First-principles data

| compound | symmetry | method | result |
|---|---|---|---|
| TiAuIn2 | P4/mmm | DFT-PBEsol | elastic constant C13 87.54 GPa; elastic constant C33 164.5 GPa; elastic constant C44 54.14 GPa; Poisson's ratio (Hill average) 0.318; longitudinal speed of sound in a polycrystal 4.073 km/s; transverse speed of sound in a polycrystal 2.104 km/s |
| CaZnOSe | P63mc | PBEsol+D3 | elastic constant C13 49.19 GPa; elastic constant C33 95.32 GPa; elastic constant C44 32.95 GPa; Poisson's ratio (Hill average) 0.308; longitudinal speed of sound in a polycrystal 5.043 km/s; transverse speed of sound in a polycrystal 2.658 km/s |
| CsSbS2 | R3m | DFT-PBEsol | elastic constant C13 27.25 GPa; elastic constant C33 80.72 GPa; elastic constant C44 22.54 GPa; Poisson's ratio (Hill average) 0.275; longitudinal speed of sound in a polycrystal 3.897 km/s; transverse speed of sound in a polycrystal 2.170 km/s |
| HfZrGe2 | P4/mmm | DFT (LDA) | elastic constant C13 37.87 GPa; elastic constant C33 315.6 GPa; elastic constant C44 25.05 GPa; Poisson's ratio (Hill average) 0.318; longitudinal speed of sound in a polycrystal 4.726 km/s; transverse speed of sound in a polycrystal 2.440 km/s |
| TiMo2Cr | P4/mmm | DFT-HSE06 | elastic constant C13 148.3 GPa; elastic constant C33 324.6 GPa; elastic constant C44 84.81 GPa; Poisson's ratio (Hill average) 0.325; longitudinal speed of sound in a polycrystal 6.426 km/s; transverse speed of sound in a polycrystal 3.271 km/s |
| Ge3C | P3m1 | DFT-PBEsol | elastic constant C13 56.62 GPa; elastic constant C33 228.1 GPa; elastic constant C44 50.12 GPa; Poisson's ratio (Hill average) 0.282; Vickers hardness (empirical estimate) 7.170 GPa; longitudinal speed of sound in a polycrystal 5.273 km/s |
| BaAuCuZn | R3m | DFT-PBEsol | elastic constant C13 26.35 GPa; elastic constant C33 78.94 GPa; elastic constant C44 12.31 GPa; Drude plasma energy (mean over directions) 5.162 eV; Drude plasma energy (in the basal plane) 5.823 eV; Drude plasma energy (along c) 3.484 eV |
| LaSnSbS6 | P312 | DFT-PBEsol | elastic constant C13 44.34 GPa; elastic constant C33 76.51 GPa; elastic constant C44 24.29 GPa; Poisson's ratio (Hill average) 0.363; longitudinal speed of sound in a polycrystal 4.566 km/s; transverse speed of sound in a polycrystal 2.120 km/s |
| Ca2GaAl | R3m | HSE06+D3(BJ) | elastic constant C13 16.85 GPa; elastic constant C33 26.31 GPa; elastic constant C44 14.73 GPa; Poisson's ratio (Hill average) 0.211 |
| InGaS2 | P3m1 | rVV10 | elastic constant C13 13.96 GPa; elastic constant C33 39.84 GPa; elastic constant C44 10.38 GPa; Poisson's ratio (Hill average) 0.268 |
| SrPdH2 | R-3m | BEEF-vdW | elastic constant C13 22.57 GPa; elastic constant C33 52.54 GPa; elastic constant C44 7.09 GPa; Poisson's ratio (Hill average) 0.340; longitudinal speed of sound in a polycrystal 3.306 km/s; transverse speed of sound in a polycrystal 1.627 km/s |
| Zr2CN4 | P-3m1 | DFT-PBEsol | elastic constant C13 115.5 GPa; elastic constant C33 320.1 GPa; elastic constant C44 15.08 GPa; Poisson's ratio (Hill average) 0.408; longitudinal speed of sound in a polycrystal 6.676 km/s; transverse speed of sound in a polycrystal 2.633 km/s |